r²SCAN gives In substituting for Zr (In_Zr) in m-ZrO2 a shortest In–O bond length, q = +1 of 2.09 Å and an In off-site displacement, q = +1 of 0.20 Å.

r²SCAN predicts that In substituting for Nb (In_Nb) in ferroelectric LiNbO3 has a shortest In–O bond length, q = 0 of 2.06 Å and an In off-site displacement, q = 0 of 0.09 Å.